First-principles data

TaNb2C3 in R32, +3% uniaxial deformation along [0001] by PBEsol (remark: without LO-TO splitting) -> highest zone-center phonon frequency 503 cm⁻¹
Tl2Ga2Se3Te in P3m1, +2.4% uniaxial deformation along [11-20] by PBE+D3(BJ) -> volume 28.9 Å³ per atom
hafnium disulphide (HfS2) in P-3m1, using the HfSe2 cell parameters by r²SCAN+D3(BJ) -> mean distance to the nearest neighbour 2.566 Å, mean distance from the S site to its 3 nearest neighbours 2.566 Å
calcium fluoride (CaF2) in Fm-3m by HSE06 -> calculated smallest direct gap 9.719 eV [measured: smallest direct gap = 11.7 eV (fluorite, single crystal, Γ15-Γ1 interband transition, above exciton peak, reflection spectra)]
AlB2-type TiB2 in P6/mmm by PBE -> lowest optical phonon at the zone centre (negative if imaginary) 510.0 cm⁻¹
Ga6PAs2Sb3 in Pm by PBE -> volume 26.2 Å³ per atom
Hf2ZrCr2N5 in I4/mmm, on the lattice of Hf2ZrTi2N5 by PBE -> calculated band gap 0.00 eV
Ga4B2N3Sb3 in Cm by PBEsol+D3 -> density of states within about 0.4 eV of the Fermi level 0.262 states/eV per atom
Pb5Sb in R32, using the Hg5Sb cell parameters by PBEsol -> mean distance to the nearest neighbour 3.166 Å, mean distance from the Pb site to its 12 nearest neighbours 3.244 Å
InGaS2, sheet, -3% biaxial strain in its plane by PW91 (remark: doubtful) -> ionization potential 6.39 eV
NbMoTe4, two-dimensional (2D) nanosheet, biaxial strain ε∥ = +1% by PBE -> energy relative to the unstrained cell 2.279 meV/atom, mean in-plane stress, positive in tension 0.968 N/m
ordered Ge0.5Si0.5O2 in P21, (001) biaxial strain, ε = +1.5% by PBEsol -> hole mass (harmonic mean over directions) 2.743 m_e, energy relative to the unstrained cell 0.612 meV/atom, mean in-plane stress, positive in tension 0.692 GPa
CuAu-ordered GaAs0.5Sb0.5 in P-4m2 by PBE+D3(BJ) (remark: doubtful) -> shear modulus (Hill average) 31.53 GPa, Young's modulus (Hill average) 79.88 GPa, elastic constant C11 99.15 GPa, elastic constant C12 30.36 GPa, elastic constant C13 41.05 GPa, elastic constant C33 90.17 GPa
Hf2Zr2N3 in R3m, (10-10) biaxial strain, ε = -0.75% by PBE -> lattice constant c 31.68 Å, density 10.21 g/cm³, mean distance to the nearest neighbour 2.254 Å, shortest distance from N to its first shell of neighbours 2.216 Å, longest distance from N to its first shell of neighbours 2.318 Å, strain normal to the (10-10) plane 0.668 %
RuO4 in C2/c, at 8 GPa by r²SCAN+rVV10 -> volume 11.6 Å³ per atom
WMoSe2Te2 in P-6m2 by MACE-MPA-0+D3(BJ) (machine-learned potential) -> shear modulus (Hill average) 33.05 GPa, Young's modulus (Hill average) 83.93 GPa, elastic constant C11 140.8 GPa, elastic constant C12 32.72 GPa, elastic constant C13 30.68 GPa, elastic constant C33 89.59 GPa